Computed values

a-Al$_{2}$O$_{3}$-coated a-In$_{3}$GaZn$_{2}$O$_{8}$, O atom (bonded to 1 Zn at 1.95 Å and 2 In at 2.07 Å; 5.7 Å from the defect's centre; 6.8 Å into the amorphous In3GaZn2O8 from the interface) at an O vacancy (charge 0; 6.8 Å into the amorphous In3GaZn2O8 from the interface) in a stack by r2SCAN ΔSCF on HSE06 geometries (remark: atoms' shifts narrowly missed their lab check; one small model of the interface; includes a wider rearrangement of the stack; atoms move off their sites) => core-level O 1s binding-energy shift (relative to the same atom without the defect) -0.21 eV
CCHCHCC adsorbed on the Si-terminated Mo$_{5}$Si$_{3}$(110) surface by rev-vdW-DF2 => shortest bond from adsorbate C to surface Mo 2.03 Å, shortest bond from adsorbate C to surface Si 1.93 Å, longest C-C bond length within the adsorbate 1.41 Å, longest C-H bond length within the adsorbate 1.10 Å
lone Ag adatom at a square-microfaceted A step on Au(111) by transition-state theory on RPBE with r2SCAN+rVV10's prefactor (remark: the same calculation in r2SCAN+rVV10 missed its lab check on barriers; only a scale, as the barrier is under 3 kT) => rate per path of hopping on the terrace (100 °C) 8.1e+10 s⁻¹, rate per path of hopping on the terrace (250 °C) 1.8e+11 s⁻¹, rate per path of hopping on the terrace (400 °C) 2.7e+11 s⁻¹
p(2×2) asymmetric-dimer model of clean Si(100), one impact of a neutral 25 eV Xe atom, launched straight down at a 0 K slab, toward a spot 0.1 Å from the highest Si atom, on a line 0.10 Å from a top Si and 1.82 Å from another Si 1.4 Å below the top, depths counted down from the highest host atom, negative values lying above it by r2SCAN molecular dynamics (remark: one trajectory, not a mean) => kinetic energy of the slab (at 59.4 fs) 10.44 eV, kinetic energy of the slab (at 75.9 fs) 9.18 eV, kinetic energy of the slab (at 153.5 fs) 6.23 eV, kinetic energy of the slab (at 278.4 fs) 6.21 eV, kinetic energy of the slab (at 422.4 fs) 5.50 eV, kinetic energy of the slab (at 509.4 fs) 4.88 eV
the reaction Hf(NH3)(Cp)* → Hf(Cp)* + NH3* on Hf/N-terminated HfN(100) by harmonic transition-state theory on optB88-vdW//rev-vdW-DF2 (remark: the same calculation in rev-vdW-DF2 missed its lab check on barriers; only an estimate, as no saddle converged) => log10 of the forward rate constant in s⁻¹ (200 °C) 9.2, log10 of the forward rate constant in s⁻¹ (300 °C) 10.0, log10 of the forward rate constant in s⁻¹ (400 °C) 10.5, log10 of the backward rate constant in s⁻¹ (300 °C, per site at unit coverages) 7.3
Hf-doped Zn$_{2}$SnO$_{4}$ (P$_{4122}$), 6.25% Hf_Zn, 1.5×10²¹ cm⁻³, neutral dopants in a periodic supercell, site with 6 O neighbours, lattice fixed at the undoped host's r2SCAN values, site symmetry 2 by r²SCAN (remark: not checked against measurements; another form is close in energy, and other methods may prefer it) => mean nearest-neighbor distance of Hf 2.080 Å, shortest nearest-neighbor distance of Hf 2.011 Å, longest nearest-neighbor distance of Hf 2.159 Å, displacement of Hf from the lattice site 0.05 Å, mean nearest-neighbor distance of the replaced atom in the undoped host 2.123 Å, mean linear lattice strain if the cell were freed 0.873 %
theta-Al$_{2}$O$_{3}$, vacancy-nitrogen pair (VAl–NO), charge 0, spin 1, on the Al site with 4 O at a mean 1.77 Å and the O site with 3 Al at a mean 1.83 Å, about Cs symmetry by HSE => net spin on all the Al atoms 0.06 electrons, net spin on all the N atoms 1.41 electrons, net spin on all the O atoms 0.54 electrons
substitutional tin (Sn_Ga) with additional hydrogen near the a-Al$_{2}$O$_{3}$/a-InGaZnO$_{4}$ heterointerface, 2.5 Å deep in a-InGaZnO$_{4}$, measured from interface 2 by r²SCAN (remark: one site in one model; includes a wider rearrangement of the stack; not checked against measurements) => binding energy (positive if bound) relative to a free H atom (charge +1 before and after) 1.46 eV
bixbyite In$_{2}$O$_{3}$ (Ia$\bar{3}$), fluorine-zinc pair (F$_{i}$–Zn$_{In}$), lowest-energy structure taken separately for each charge by HSE (remark: the pair may not be bound; the supercell may bias an open shell's anisotropy; not checked against measurements) => transition level above the valence band top at a hydrostatic volume change of -1.5% (-1/-2) 1.697 eV, transition level above the valence band top at a hydrostatic volume change of +1.5% (-1/-2) 1.692 eV, transition level above the valence band top at -2% biaxial strain in the (001) plane in the most favourable orientation (-1/-2) 1.718 eV, transition level above the valence band top at +2% biaxial strain in the (001) plane in the most favourable orientation (-1/-2) 1.691 eV, transition level above the valence band top at -1% strain under uniaxial stress along [110] in the most favourable orientation (-1/-2) 1.706 eV, transition level above the valence band top at +1% strain under uniaxial stress along [110] in the most favourable orientation (-1/-2) 1.722 eV
Nb (Im$\bar{3}$m), Pt on Nb's site at the 1/2⟨111⟩ edge dislocation, b = 1/2⟨111⟩, line direction ⟨112⟩, slip plane (110), defect spacing of 8.0 Å along the line by GGA-PBEsol (remark: the same calculation in r2SCAN missed its lab check in other metals) => binding energy to the dislocation (positive if they attract) 0.06 eV
amorphous HfO2 between Ti3AlC(001) electrodes, O atom (bonded to 4 Hf at 2.03 to 2.81 Å; 3.4 Å from the defect's centre; 4.5 Å into the amorphous HfO2 from the electrode's outer plane) at N on O's site (1.6 Å into the amorphous HfO2 from the electrode's outer plane) in a stack by PBEsol ΔSCF on r2SCAN geometries (remark: atoms' shifts narrowly missed their lab check; one small model of the interface; the stack's own moments are left out; the shift's zero is unsure by a few tenths of an eV) => core-level O 1s binding-energy shift (relative to the mean line 3 to 5.5 Å from the metal in the amorphous HfO2 without the defect) -0.45 eV, initial-state part of the O 1s shift (relative to the mean line 3 to 5.5 Å from the metal in the amorphous HfO2 without the defect) -0.55 eV, final-state (screening) part of the O 1s shift (relative to the mean line 3 to 5.5 Å from the metal in the amorphous HfO2 without the defect) 0.10 eV
adsorbate-free Ir(111), band of the antisymmetric Ir-N stretch of NH2 bonded to two Ir (2 modes per cell) at the reacting site after the step N2H4 → NH2* + NH2* (N2H4 dissociates at its N-N bond), in-plane cell area of 1.0 nm² by GGA-PBEsol (remark: not checked against measurements; the product may have lower forms) => infrared intensity (per cell, field normal to the surface) 0.1 km/mol
amorphous SiO$_{2}$ with a surface OH concentration of 4.1 × 10¹⁴ cm⁻², etch step (*O)2Si(OH)2 + HF(g) + HF(g) → (*O)2SiF(OH) + HF(g) + H2O(g) (HF replacing OH, with a second HF as the proton's relay), at one SiO₄ unit with initial-state Si–O distances of 1.60, 1.63, 1.64 and 1.64 Å, lateral cell area 1.45 nm² by ωB97M-V//r2SCAN+rVV10 with a CCSD(T) cluster correction (remark: r2SCAN+rVV10 missed its lab check on barriers; a higher saddle may lie on the way; one patch of a glass that a learned potential made; one site of one small amorphous model; the surface is metastable, as it has a lower form) => activation barrier (from the adsorbed state) 0.89 eV, transition-state energy (relative to the separated reactants) -0.20 eV, reverse barrier (from the adsorbed products) 0.83 eV, overall barrier (largest rise from any state to a later one, desorption included) 0.89 eV
amorphous In-Zn oxide (In:Zn = 1:1), In atom (neighbours O at 2.10, 2.11, 2.12, 2.15 and 2.17 Å; nearest metal Zn at 3.09 Å; 2.48 Å from the defect) at an O vacancy (charge +2; the missing O was bonded to 3 In and 1 Zn; nearest metals In at 2.0 Å, Zn at 2.2 Å, In at 2.4 Å, In at 2.5 Å and In at 3.5 Å) by r²SCAN (remark: not checked against measurements; a learned potential made the glass; without the cell's charged background, about 0.2 eV higher per unit of positive charge; with the core hole its sign may differ) => initial-state In 1s binding-energy shift (relative to its element's mean in the defect-free film) 0.40 eV, initial-state In 1s binding-energy shift (relative to the same atom without the defect) 0.31 eV
F_O in amorphous In-Ga-Zn-O (In:Ga:Zn = 1:1:2), in place of an O atom that had two Ga neighbors at 1.84 and 1.88 Å and one Zn neighbor at 1.97 Å by HISS (remark: a learned potential made the glass; not checked against measurements; one site in one model; includes a lasting rearrangement of the glass) => Fermi level, counted upwards from the conduction band minimum, at which the ion takes two electrons and parts into a neutral O vacancy and a distant ion (charge +1) 0.34 eV
[La(C$_{2}$H$_{4}$NO$_{2}$)(OH)(H$_{2}$O)$_{7}$]⁺ cation in water, tricapped trigonal prismatic, singlet, ligand bound by 1 carboxyl O; ligand, in any protonation state: glycinate by ωB97M-V/SMD//B3LYP-D4 with no outer waters => Wiberg bond order from La to the ligand's carboxyl O 0.32, Wiberg bond order from La to hydroxide 0.35, lowest Wiberg bond order from La to water 0.18, highest Wiberg bond order from La to water 0.28
amorphous In-Zn oxide (In:Zn = 5:1), O atom (neighbours In at 2.08 Å (which has 5 O), In at 2.09 Å (5 O), Zn at 2.18 Å (5 O), In at 2.38 Å (5 O); 1.88 Å from the defect) at an O vacancy (charge +2; the missing O was bonded to 2 In and 1 Zn; nearest metals Zn at 2.3 Å, In at 2.3 Å, In at 2.5 Å, Zn at 3.0 Å and Zn at 3.1 Å), 1 eV broadening, energy scale calibrated to ZnO's measured peak by LAK with a full core hole on r2SCAN geometries (remark: not checked against measurements; a learned potential made the glass) => peak cross-section of the O K-edge absorption (1st of 3 peaks) 1.25 Mb, peak cross-section of the O K-edge absorption (2nd of 3 peaks) 0.61 Mb, peak cross-section of the O K-edge absorption (3rd of 3 peaks) 0.53 Mb
amorphous SiO$_{2}$ network averaging 1/6 OH group per Si atom (model stoichiometry Si$_{36}$O$_{75}$H$_{6}$), reaction Si-O + H2S → Si-SH + H-O of one molecule with one Si-O bond, product state for one 1.63 Å Si–O bond chosen for a low-energy transition state, attacked Si bonded to 4 O, leaving O bonded to 2 Si with a bond angle of 136° by r2SCAN+rVV10 (remark: the glass is a bond-switching model) => Bader charge of the attacked Si 3.13 e, Bader charge of the leaving O -1.46 e, Bader charge of the molecule's S -0.63 e, Bader charge of the transferred H 0.66 e
As_Al substitutional defect near the Al$_{2}$O$_{3}$/In$_{0.5}$Ga$_{0.5}$As(001) interface (cation-terminated In$_{0.5}$Ga$_{0.5}$As face), 5.8 Å into the amorphous Al2O3 from interface 1, the upper cation-terminated (001) face of In0.5Ga0.5As against Al2O3, at a site bonded to 5 O by HSE (remark: one site in one model; shallow levels aren't counted; includes a wider rearrangement of the stack) => stable charge across the gap of In0.5Ga0.5As 0.00 e
hydroxylated m-ZrO$_{2}$($\bar{1}$11) with 4.5 bridging OH per nm², reaction O-Ti(NMe2)3* + H2O → O-Ti(NMe2)2(OH)* + HNMe2 (co-reactant's ligand exchange; following O-H* + Ti(NMe2)4 → O-Ti(NMe2)3* + HNMe2; the grafted Ti is bonded to two O of the surface), in-plane supercell area of 1.33 nm² by HSE06-D3(BJ)//r2SCAN+rVV10 (remark: not checked against measurements; includes a rearrangement after desorption) => desorption energy of the gaseous product -0.23 eV
gas-phase complex formed between RhCl3 and HN(CH3)2 before protolysis releases HCl and leaves Rh(N(CH3)2)Cl2, 2S+1 = 1 by ωB97X-D3(BJ) => Rh-Cl distance (bond that the reaction breaks) 2.29 Å, Rh-Cl Mayer bond order (bond that the reaction breaks) 0.86, H-N distance (bond that the reaction breaks) 1.02 Å, H-N Mayer bond order (bond that the reaction breaks) 0.93, Rh-N distance (bond that the reaction forms) 1.97 Å, Rh-N Mayer bond order (bond that the reaction forms) 0.76
gaseous CoCp(C2Me2)⁻, doublet, anion of: (2-butyne)(cyclopentadienyl)cobalt by ωB97X-D3(BJ) => Hirshfeld charge on the Co atom 0.00 e, Hirshfeld charge on the cyclopentadienyl ligand -0.49 e, Hirshfeld charge on the 2-butyne ligand -0.51 e, Hirshfeld spin population on the Co atom 1.01, Hirshfeld spin population on the cyclopentadienyl ligand 0.04, Hirshfeld spin population on the 2-butyne ligand -0.05
amorphous In-Zn oxide (In:Zn = 1:3), In atom (bonded to 5 O; 2.69 Å from the defect) (the higher in coupling of 2 such) at interstitial H (charge +1; as a hydroxyl; nearest metals Zn at 2.4 Å, Zn at 2.5 Å, In at 2.6 Å, In at 2.7 Å and In at 2.7 Å) by r²SCAN (remark: such values missed their lab check, which had only other elements; a learned potential made the glass) => quadrupole coupling C_Q of ¹¹⁵In 184 MHz, field-gradient asymmetry η 0.75
Ge (Fd-3m), Al on Ge's site at the 90° Shockley partial, Burgers vector 1/6⟨112⟩, line along ⟨110⟩, glide plane (111), core structure: glide set, with the single-period reconstruction, one defect per 16.1 Å of line by HSE06 on r2SCAN geometries (remark: not checked against measurements; an electronic state is unsure) => most stable charge state (at the core, Fermi level at mid-gap) -1 e, most stable charge state (in the bulk, Fermi level at mid-gap) -1 e
N$_{2}$H$_{4}$* → NH$_{2}$NH* + H*, Ru(0001), 3.1 Me-amd nm⁻² precoverage, 1.59 nm² cell, Me-amd: N,N'-dimethylacetamidinate by rev-vdW-DF2 (remark: not checked against measurements) => reaction energy (each species adsorbed separately) -0.85 eV
gallium zinc oxide (amorphous, 2 Ga per 1 Zn), O atom (bonded to 3 Ga at 1.87 to 1.96 Å), melt-quench model no. 4, without defects by LAK on r2SCAN geometries (remark: such values missed their lab check; a learned potential made the glass) => quadrupole coupling C_Q of ¹⁷O 4.97 MHz
gaseous IrCl(CO)3, name: tricarbonylchloroiridium by binary-encounter-Bethe (BEB) theory on Hartree-Fock orbitals with an ωB97M-V threshold (remark: not checked against measurements) => total electron-impact ionization cross section at 10 eV 0.118 Å²
4H-CSi (P6$_{3}$mc), silicon-site rhenium (ReSi), 4H polytype, charge 0, spin 1/2, on the hexagonal site of Si, about Cs symmetry, nucleus: Si with 4 C at 1.88 to 1.90 Å, 3.12 Å from the atom with the most spin, mean of 2 alike by HSE (remark: a mean over unlike nuclei or directions; the isotropic part lacks core polarization) => principal ²⁹Si hyperfine value (smallest in size) -8.65 MHz, principal ²⁹Si hyperfine value (middle in size) -9.40 MHz, principal ²⁹Si hyperfine value (largest in size) -13.0 MHz
a-InGaZnO (In:Ga:Zn = 1:3:6), Zn atom (bonded to 4 O; 3.90 Å from the defect) at an O vacancy with one H 2.9 Å away (charge -1; as H on metal; the missing O was bonded to 1 Ga and 3 Zn; the metals nearest to the vacant site are Zn at 1.7 Å, Ga at 1.7 Å, Zn at 1.7 Å, Zn at 2.6 Å and Zn at 2.9 Å) by LAK on r2SCAN geometries (remark: such values missed their lab check; a learned potential made the glass; metals trap two of the electrons, and in HSE06 such forms are almost never as stable as charge +1; the sign means little, as η is near 1) => quadrupole coupling C_Q of ⁶⁷Zn 18.4 MHz
reaction of Nb(CH$_{3}$)$_{3}$Cl$_{2}$ with HCOOH to form Nb(HCOO)(CH$_{3}$)$_{3}$Cl and HCl in the gas phase by ωB97X-D3(BJ) => Nb-Cl distance (reacting bond in the first reactant) 2.32 Å, Nb-Cl Mayer bond order (reacting bond in the first reactant) 1.15, Hirshfeld charge on the Nb in the first reactant 0.79 e, H-O distance (reacting bond in the second reactant) 0.97 Å, H-O Mayer bond order (reacting bond in the second reactant) 0.95
bare Cu(111), C atom (bonded to 4 C) of intact adsorbed dicobalt hexacarbonyl tert-butylacetylene, coverage 0.67 per nm² by RPBE ΔSCF on r2SCAN+rVV10 geometries (remark: not checked against measurements; partly dissociated, with a bond stretched by over 18%) => core-level C 1s binding-energy shift (relative to C bonded to 4 C in gaseous CCTBA, after adding the adsorbate-free surface's work function) -1.81 eV
Ni2Al3 (P-3m1), interstitial C, most stable site, C taken from CH4 with release of H2 by PBEsol on rescaled r2SCAN geometries (remark: not checked against measurements) => solution energy (without zero-point energy) 4.17 eV, solution energy (with zero-point energy from r2SCAN) 3.63 eV